Computed values

rev-vdW-DF2 predicts that SnGeO2 (P4/nmm) (+4.5% biaxial strain in the (001) plane) (remark: without LO-TO splitting) has a top zone-centre optical mode of 477 1/cm. PBE predicts that Cd7SSe2Te4 (Cm) (-1.6% biaxial strain in the (001) plane) has an energy relative to the unstrained structure of 2.538 meV/atom and a direction-averaged in-plane stress σip (positive for tension) of -0.698 GPa. Experimentally, ZnS (sphalerite, F-43m) has a band gap of 3.6 eV. HSE06@PBE gives 10H-ZnS (P6_3mc) a calculated VBM–CBM gap of 3.42 eV. rSCAN gives NiAgPt2 (P4/mmm) (remark: doubtful: it includes the strain energy of another functional's geometry) a heat of formation of 0.05 eV/atom. vdW-DF-cx gives PtNiSi2 (Pmc2_1) a N(E) within ~0.2 eV of EF of 0.255 states/eV per atom. MACE-MPA-0 (machine-learned potential) gives CoPtPAs (Pmm2) a cell volume per atom of 15.1 A^3/atom. PBE predicts that Ge8S2Se3Te3 (Pmm2) has a cell volume per atom of 24.6 A^3/atom. WC gives PtBi2 (P31m) a N(E) within ~0.2 eV of EF of 0.387 states/eV per atom.